## elemental silicon (Si) (Fd-3m), beryllium interstitial at the 30° Shockley partial, Burgers vector 1/6⟨112⟩, line along ⟨110⟩, glide plane (111), core structure: glide set, with its core atoms paired along the line, one defect per 15.4 Å of line
dielectric-dependent r2SCAN hybrid on r2SCAN geometries results
remark: the same calculation in r2SCAN missed its lab check
binding energy to the dislocation (positive = attractive) for a mid-gap Fermi level, charge state 0 at the core and +1 in the bulk: 0.93 eV

## GaP (F-43m), Si on P's site at the Ga core of the 90° Shockley partial, Burgers vector 1/6⟨112⟩, line along ⟨110⟩, glide plane (111), core structure: glide set, with the double-period reconstruction, one defect per 15.4 Å of line
DFT-r2SCAN results
remark: this method missed its lab check in Si; includes the potential of a charged line, which depends on the cell
binding energy to the dislocation in charge state -1 (positive = attractive): 0.22 eV

## carborundum (SiC) (F-43m), C_i at the Si core of the Lomer edge dislocation, Burgers vector 1/2⟨110⟩, line along ⟨110⟩, glide plane (001), core structure: 5/7 ring, one defect per 12.3 Å of line
HSE06 on r2SCAN geometries results
remark: the same calculation in r2SCAN missed its lab check in Si; the crystal between the cell's cores is strongly sheared
binding energy to the dislocation in charge state +1 (positive = attractive): 3.96 eV
binding energy to the dislocation in charge state +2 (positive = attractive): 3.74 eV
binding energy to the dislocation in charge state 0 (positive = attractive): 4.40 eV

## GaAs (F-43m), Ga vacancy at the Ga core of the perfect 60° dislocation, Burgers vector 1/2⟨110⟩, line along ⟨110⟩, glide plane (111), core structure: glide set, with a 5/7 ring and a single period, one defect per 16.0 Å of line
HSE06 on r2SCAN geometries results
remark: the same calculation in r2SCAN missed its lab check in Si; includes the potential of a charged line, which depends on the cell
binding energy to the dislocation (positive = attractive) for a mid-gap Fermi level, charge state -1 at the core and -2 in the bulk: 2.53 eV
binding energy to the dislocation in charge state -1 (positive = attractive): 2.81 eV
binding energy to the dislocation in charge state -3 (positive = attractive): 1.61 eV

## aluminium nitride (AlN) (P6_3mc), Al vacancy at the perfect screw dislocation in the basal plane, Burgers vector 1/3⟨11-20⟩, line along ⟨11-20⟩, core structure: shuffle set, in the middle of a six-membered ring, one defect per 12.4 Å of line
HSE06 on r2SCAN geometries results
remark: the same calculation in r2SCAN missed its lab check in Si; the core shifts or is rebuilt, so it depends on the defects' spacing
binding energy to the dislocation (positive = attractive) for a mid-gap Fermi level, charge state -1 at the core and -3 in the bulk: 3.00 eV
binding energy to the dislocation in charge state +1 (positive = attractive): 3.70 eV
binding energy to the dislocation in charge state 0 (positive = attractive): 3.47 eV
binding energy to the dislocation in charge state -1 (positive = attractive): 3.47 eV
binding energy to the dislocation in charge state -3 (positive = attractive): 2.22 eV

## gallium mononitride (GaN) (P6_3mc), Ti_Ga at the perfect basal screw dislocation, Burgers vector 1/3⟨11-20⟩, line along ⟨11-20⟩, core structure: shuffle set, in the middle of a six-membered ring, one defect per 12.7 Å of line
DFT-r2SCAN results
remark: this method missed its lab check in Si
binding energy to the dislocation in charge state +1 (positive = attractive): 0.57 eV